Calculated properties

Q: What does r2SCAN+rVV10 give for a Pca2_1-phase Hf0.5Zr0.5O2(001) slab between two HfN(001) contacts held at the same potential (8-cation-plane film, ordered alloy, HfN (rock salt) strained in-plane to the film, abrupt interfaces, single domain, P referenced to cubic fluorite, plane 1 at the interface P points away from) (remark: not checked against measurements; the film became distorted at an interface)?
A: The out-of-plane polar offset Δz(cation–anion) at cation plane 2 is 0.32 Å, the out-of-plane polar offset Δz(cation–anion) at cation plane 3 is 0.23 Å, the out-of-plane polar offset Δz(cation–anion) at cation plane 4 is 0.25 Å, the out-of-plane polar offset Δz(cation–anion) at cation plane 5 is 0.25 Å, the out-of-plane polar offset Δz(cation–anion) at cation plane 6 is 0.24 Å and the out-of-plane polar offset Δz(cation–anion) at cation plane 7 is 0.24 Å.

Q: What does r2SCAN+rVV10 give for the Mo/o-Hf0.5Zr0.5O2/Mo stack in short circuit ((001)-oriented Pca2_1 film, (110)-oriented metal) (8 cation planes, ordered alloy film, bcc Mo strained in-plane to the film, monodomain with abrupt interfaces, P from cubic fluorite, up-polarized (bottom to top), one interstitial H between planes 2 and 3 of cations from the bottom, density one per 79 Å², neutral cell, planes numbered from the interface P points away from) (remark: not checked against measurements)?
A: The out-of-plane polar offset Δz(cation–anion) at cation plane 2 is 0.21 Å, the out-of-plane polar offset Δz(cation–anion) at cation plane 3 is 0.30 Å, the out-of-plane polar offset Δz(cation–anion) at cation plane 4 is 0.30 Å, the out-of-plane polar offset Δz(cation–anion) at cation plane 5 is 0.30 Å, the out-of-plane polar offset Δz(cation–anion) at cation plane 6 is 0.30 Å and the out-of-plane polar offset Δz(cation–anion) at cation plane 7 is 0.30 Å.

Task: estimate the r2SCAN+rVV10 result for the Ru/o-HfO2/Ru stack in short circuit ((111)-oriented Pca2_1 film, (0001)-oriented metal) (6 cation planes thick, hcp Ru strained to fit the film, abrupt single-domain model, polarization counted from cubic fluorite, with 1/2 O removed for each outermost cation at its top interface, polarized away from the top interface, planes counted from the interface that the polarization points away from) (remark: not checked against measurements).
Answer: out-of-plane polar offset Δz(cation–anion) at cation plane 2 0.18 Å, out-of-plane polar offset Δz(cation–anion) at cation plane 3 0.19 Å, out-of-plane polar offset Δz(cation–anion) at cation plane 4 0.19 Å, out-of-plane polar offset Δz(cation–anion) at cation plane 5 0.18 Å and out-of-plane polar offset Δz(cation–anion) at cation plane 6 0.24 Å

Task: estimate the r2SCAN+rVV10 result for the W/o-HfO2/W stack in short circuit ((001)-oriented Pca2_1 film, (110)-oriented metal) (8 cation planes thick, bcc W strained to fit the film, abrupt single-domain model, polarization counted from cubic fluorite, with 1 O removed for each outermost cation at its top interface, polarized away from the top interface, planes counted from the interface that the polarization points away from) (remark: not checked against measurements).
Answer: out-of-plane polar offset Δz(cation–anion) at cation plane 2 0.30 Å, out-of-plane polar offset Δz(cation–anion) at cation plane 3 0.31 Å, out-of-plane polar offset Δz(cation–anion) at cation plane 4 0.31 Å, out-of-plane polar offset Δz(cation–anion) at cation plane 5 0.31 Å, out-of-plane polar offset Δz(cation–anion) at cation plane 6 0.32 Å and out-of-plane polar offset Δz(cation–anion) at cation plane 7 0.32 Å